Simulation summary

r2SCAN ΔSCF predicts that an O atom (neighbours Ga at 1.84 Å (which has 5 O), Zn at 2.01 Å (4 O), In at 2.13 Å (6 O), In at 2.30 Å (5 O); 3.32 Å from the defect) at an O vacancy holding one H (charge -1; as H on metal; the missing O was bonded to 2 In and 1 Ga; nearest metals Ga at 1.7 Å, In at 1.8 Å, In at 2.2 Å, Ga at 3.3 Å and Zn at 3.5 Å) in a-InGaZnO4 (cooling rate 3 K/ps) (remark: not checked against measurements; a learned potential made the glass; it may ionize in a larger cell; metals trap two of the electrons, and in HSE06 such forms are almost never as stable as charge +1; without the cell's charged background, about 0.2 eV higher per unit of positive charge) has a core-level O 1s binding-energy shift (relative to its element's mean in the defect-free film) of -0.16 eV. rev-vdW-DF2 predicts that an ordered monolayer of the silanetriol C12H28O3Si (O-H* + R-Si(OH)3 → O-Si(OH)2R* + H2O, R = dodecyl) on α-cristobalite SiO2(101) (4.9 single silanols/nm²) (remark: not checked against measurements; the silanes aren't cross-linked; a small difference, which magnifies errors) has a reaction energy per added molecule (on going from 2.45 to 4.90 per nm², negative if favourable) of -1.6 eV. ωB97M-V/SMD//B3LYP-D4 predicts that the reaction of NH2OH with Si(OH)2(SiH3)2 in water to give Si(OH)2(ONH2)(SiH3) and SiH4 (undissociated species, c = 1 mol/L, pure H2O as implicit solvent only) (remark: checked against only a few measurements) has a Gibbs energy of reaction at 25 °C of -116.1 kJ/mol and an electronic energy of reaction of -112.9 kJ/mol. RPBE gives a 3-atom Mo cluster on TiN(111), with a full layer of NH in the places of the next N (lowest form found, unreacted with the surface) (remark: the same calculation in r2SCAN+rVV10 missed its lab check; rests on an intact structure that is metastable against reacting with the surface; an idealized termination) a binding energy per atom against isolated adatoms (positive if bound) of 0.57 eV, an energy to detach one atom as an isolated adatom of 1.38 eV, an energy per atom relative to the bulk metal of 2.62 eV and a binding energy per atom against free atoms (positive if bound) of 3.04 eV. CCSD(T)//ωB97X-D3(BJ) gives the gas-phase reaction CH3CH2OH + cyclo[OSiH2OSiH2OSiH2] → CH3CH2OSiH2OSiH2OSiH2OH (second reactant: a molecular model of a siloxane ring of three Si; surface modeled: silica) (remark: not checked against measurements) an activation enthalpy at 298 K (from separated reactants, singlet path) of 87.5 kJ/mol. r2SCAN-D4//ωB97X-D3(BJ) gives the gas-phase dissociation SeH(OMe) → SeH + OCH3 (remark: not checked against measurements) a bond dissociation energy at 0 K of 1.96 eV. r2SCAN-D4//ωB97X-D3(BJ) predicts that O atom elimination from RuO2Cl2 upon gas-phase electron capture to leave the RuOCl2⁻ anion (remark: not checked against measurements) has a thermochemical threshold energy at 0 K of 1.45 eV. rev-vdW-DF2//r2SCAN+rVV10 gives the etch step (*Si)2(*SiH)SiF + H2O(g) → (*Si)2SiF(OH) + *SiH2 (H2O breaking the Si-Si dimer bond) on mono-H-terminated Si(100)-(2×1) (one H bonded to each dimer atom) (surface area of 1.18 nm² per cell) (remark: not checked against measurements) an adsorption energy before reaction (negative if bound) of -0.24 eV and a reaction energy (from the separated reactants to the product) of -1.01 eV. harmonic transition-state theory on optB88-vdW//rev-vdW-DF2 gives Si2H6(ads) → SiH3SiH2(ads) + H(ads) on Mo(110) at an O precoverage of 8.0 nm⁻² (in-plane cell area 1.12 nm²) (remark: the same calculation in rev-vdW-DF2 missed its lab check on clean surfaces' barriers; the layer rearranges into a higher form than its reference, and a lower one may exist; an adsorbate has partly split) a log10 of the backward rate constant in s⁻¹ (300 °C, per site at unit coverages) of 9.9. r2SCAN predicts that O at the asymmetric 52.2° grain boundary (3 -4 0)/(2 -11 10) (Σ75) in bcc W (lowest arrangement found, 2.66 solute atoms per nm²) (remark: not checked against measurements; the solute changed the boundary's structure; a lower structure may exist) has a segregation energy from its most stable site in bulk W (negative if bound) (mean per solute atom) of -3.51 eV. rev-vdW-DF2 predicts that HiPr-amd adsorbed on Al/Ni-terminated NiAl(110) (HiPr-amd: N,N'-diisopropylacetamidine) has a zero-point energy change on adsorption of 0.04 eV, a net Bader charge on the adsorbate of -0.17 e, a work function change on adsorption (one adsorbate per 1.64 nm²) of -1.19 eV and a highest harmonic wavenumber of the adsorbate of 3151 cm-1. HSE06 ΔSCF on r2SCAN+rVV10 geometries gives a C atom (in C2F3O2; bonded to 2 O and C) of the adsorbed product of the step OH* + CF3COOH → O2CCF3* + H2O on hydroxylated α-Al2O3(0001), with 15.3 bridging OH per nm² (coverage 0.73 per nm²) (remark: not checked against measurements; the product may have lower forms; less sure, as electrons probably drifted into a level that the hole pulls down) a core-level C 1s binding-energy shift (relative to C bonded to 2 O and C in gaseous CF3COOH) of -2.97 eV. ωB97M-V//ωB97X-D3(BJ) gives the gas-phase dissociative ionization e⁻ + Al(vinyl)Cl2 → AlCl2⁺ + C2H3 + 2 e⁻ (remark: not checked against measurements) a thermochemical threshold energy at 0 K of 11.74 eV. ωB97M-V//ωB97X-D3(BJ) gives the gas-phase dissociation AsH2(NEtMe) → AsH2 + NEtMe (remark: not checked against measurements) a bond dissociation energy at 0 K of 2.20 eV. RPBE//rev-vdW-DF2 gives the reaction SiH3Cl* → SiH2Cl* + H* on Ni/Si-terminated NiSi(111) (remark: not checked against measurements) a reaction energy (each species adsorbed separately) of -1.21 eV. RPBE-D3//r2SCAN+rVV10 predicts that C2H6 adsorbed on 4H-SiC(0001), with one H on each top Si atom (coverage 1.02 per nm², intact) (remark: not checked against measurements) has an adsorption energy (negative if bound) of -0.17 eV. r2SCAN+rVV10 predicts that an isolated Ru adatom on Ta(110) with 25% Si in the top layer (remark: not checked against measurements; a lower route may have been missed; the added element's arrangement is assumed) has a hopping diffusion barrier in the easiest direction of 1.562 eV. r2SCAN gives an O atom (bonded to 1 Ga and 2 Zn; 3.43 Å from the defect) at interstitial H (charge -1; as a hydroxyl; nearest metals Zn at 2.5 Å, Zn at 2.5 Å, Zn at 2.6 Å, Zn at 2.8 Å and Zn at 3.0 Å) in a-InGaZnO (In:Ga:Zn = 1:3:6) (remark: not checked against measurements; a learned potential made the glass; it may ionize in a larger cell; metals trap two of the electrons, and in HSE06 such forms are almost never as stable as charge +1; without the cell's charged background, about 0.2 eV higher per unit of positive charge; with the core hole its sign may differ) an initial-state O 1s binding-energy shift (relative to its element's mean in the defect-free film) of -0.17 eV and an initial-state O 1s binding-energy shift (relative to the same atom without the defect) of -0.38 eV. PBEsol ΔSCF on r2SCAN+rVV10 geometries gives a surface Ru atom (bonded to H, 6 Al and 4 Ru, and to As of the adsorbate; 0.1 Å above the adsorbate-free surface's top heavy atom; one of 2 alike) beside reacted AsH3 (split into AsH (on Al and Ru) and 2 × H (on Ru)) on RuAl(110) (clean surface) (coverage 1.00 × 10¹⁴ cm⁻²) (remark: its lab check passed, but had no case like this; its calibration, in a metal, may not carry over; other products may be lower) a core-level Ru 3d5/2 binding energy (from the Fermi level, calibrated to one measured line) of 278.99 eV. r2SCAN+rVV10 predicts that the reaction HfCp2Cl2 → C10H9Cl2Hf* + H* (by C-H scission; HfCp2Cl2 = dichlorobis(cyclopentadienyl)hafnium) on clean (0001) facet of Ru (A = 1.01 nm² per cell) (remark: other bonds change too) has a C-H distance at the transition state (a bond that the reaction breaks) of 1.47 Å, a lower bound on the transition state's imaginary frequency of 827 cm-1 and a zero-point correction to the transition-state energy (relative to the separated reactants) of -0.23 eV. B2GP-PLYP-D3(BJ)//ωB97X-D3(BJ) predicts that the gas-phase dissociation Zr(iPr)Cl3 → Zr(iPr)Cl2 + Cl (remark: not checked against measurements) has a bond dissociation energy at 0 K of 5.13 eV. r2SCAN+rVV10 predicts that a (11-20) slab in vacuum with 5 cation layers cleaved from bulk wurtzite ZnO (space group P6_3mc) (zero adsorbate coverage) (remark: not checked against measurements; the k-mesh can miss a band edge) has an electron affinity (from the bulk band edge, mean of both faces) of 5.12 eV. scalar-relativistic CCSD(T) gives an isolated Si⁰–S⁰ atom pair (state: lowest found, energy reference: free atoms) (remark: not checked against measurements) an interaction energy (0.125 Å apart) of 11289.4 eV, an interaction energy (0.15 Å apart) of 8269.0 eV, an interaction energy (0.2 Å apart) of 4800.5 eV, an interaction energy (0.25 Å apart) of 3016.6 eV, an interaction energy (0.3 Å apart) of 2032.9 eV and an interaction energy (0.4 Å apart) of 1101.3 eV. LAK on r2SCAN geometries predicts that GaAs (space group F-43m) doped with 6.9×10²⁰ cm⁻³ Zn occupying 3.12% of the Ga sublattice (periodically doped with neutral impurities, r2SCAN cell parameters from before doping, excluding SOC) (remark: the same calculation in HSE06 missed its lab check) has a rise of the absorption edge (undoped host with as many holes in rigid bands) of 0.415 eV, an optical effective mass (undoped host with as many holes in rigid bands) of 0.426 m_e and a unscreened plasma energy (undoped host with as many holes in rigid bands) of 1.49 eV. r2SCAN+rVV10 gives β-phase Si3N4(0001) with 6.0 NH2 and 6.0 NH per square nanometre and COS adsorbed on it (intact molecule, surface coverage 0.67 nm^-2) a net Bader charge on the adsorbate of -0.02 e and a vacuum level shift on adsorption of 0.12 eV. BEEF-vdW on rescaled rev-vdW-DF2 geometries predicts that Si-terminated MnP-type RhSi(011) with one Si atom replaced by Ge at a depth of 2.6 Å (indices refer to a cell with b < a < c) (remark: the same calculation in rev-vdW-DF2 missed its lab check on pure metals) has a substitution energy (Ge taken from solid Ge, Si returned to solid Si) of 0.70 eV and a segregation energy (from the like site 4.2 Å deep, negative if this site is favored) of 0.04 eV. PBEsol gives BePd2 (I4/mmm) (geometry optimized at the r²SCAN level) a product ρλ of resistivity and mean free path (constant mean free path, along a) of 8.23 ×10⁻¹⁶ Ω m², a product ρλ of resistivity and mean free path (constant mean free path, along c) of 10.2 ×10⁻¹⁶ Ω m² and a product ρλ of resistivity and mean free path (constant mean free path, from the conductivity's mean over directions) of 8.78 ×10⁻¹⁶ Ω m². r2SCAN+rVV10 predicts that a Cl atom (bonded to 3 Pd of the surface) of the adsorbed product of the step MoO2Cl2 → MoO2Cl* + Cl* on uncovered (111) face of palladium (coverage 0.95 × 10¹⁴ cm⁻²) (remark: the product may have lower forms) has a bond length Cl-Pd (to the surface) of 2.44 Å and a height above the adsorbate-free surface's top heavy atom of 1.8 Å. PBEsol gives cleavage along a (0001) plane doped with Nb at Co sites in Co (P6_3/mmc) (Γ_Nb = 4.78 nm⁻² (1 per 4 primitive 2D cells), cell charge q = 0, cleaved between atomic planes spaced by 1.98 Å) a traction (at a rigid opening of 0.25 Å) of 26.7 GPa, a traction (at a rigid opening of 0.45 Å) of 34.0 GPa, a traction (at a rigid opening of 0.56 Å) of 34.9 GPa, a traction (at a rigid opening of 0.65 Å) of 34.4 GPa, a traction (at a rigid opening of 0.9 Å) of 30.4 GPa and a traction (at a rigid opening of 1.4 Å) of 18.7 GPa. r2SCAN+rVV10//PBE0-D3(BJ) gives the gas-phase reaction Al(CH3CH(CH2)CH3)2(CH3) → Al(CH3CH(CH2)CH3)(CH3) + CH3CH(CH2)CH3 (remark: not checked against measurements) a reaction enthalpy at 298 K of 299.9 kJ/mol. B2GP-PLYP-D3(BJ)//ωB97X-D3(BJ) gives the gas-phase dissociative ionization e⁻ + TaCl5(NHMe2) → TaCl5⁺ + HNMe2 + 2 e⁻ (remark: not checked against measurements) a thermochemical threshold energy at 0 K of 11.67 eV. r2SCAN + a Boltzmann size-effect model predicts that CrB-type ScSi (Cmcm) ((100) top surface, current in that plane and perpendicular to [001], single crystal with fully diffuse surfaces) (remark: not checked against measurements; its bulk resistivity comes from a calculation that missed its lab check) has a thin-film resistivity at 295 K (5 nm thick) of 47.8 μΩ cm, a thin-film resistivity at 295 K (10 nm thick) of 39.3 μΩ cm and a thin-film resistivity at 295 K (20 nm thick) of 34.7 μΩ cm.